{"compound": "Zn2Sn2AsP3", "space_group": "C2", "system": "(010)-oriented surface", "method": "r2SCAN meta-GGA", "specific surface energy [J/m²]": 0.87}
{"compound": "Mg4Pd5Sb4", "space_group": "P-4m2", "method": "r²SCAN+rVV10", "net magnetization [Bohr magnetons per atom]": 0.00}